formula & case & method & remark & Mo 3d5/2 BE (vs. E$_F$, one-point calibration to experiment) [eV] & E$_B$(Mo 3d5/2) − E$_B$(substrate Mo 3d5/2) [eV] & ΔBE_initial(Mo 3d5/2) vs. substrate peak [eV] & Mo 3d5/2 core-level shift from the substrate line (final-state part only) [eV] \\
\hline
clean Mo(110) surface & surface Mo atom (bonded to 10 Mo, and to Si of the adsorbate; level with the adsorbate-free surface's top heavy atom) beside reacted SiMe3Cl (split into C3H9Si (on Mo) and Cl (on Mo)), at a coverage of 0.89/nm² & r2SCAN ΔSCF on r2SCAN+rVV10 geometries & its lab check passed, but had no case like this; other products may be lower & 227.62 & -0.27 & -0.19 & -0.08 \\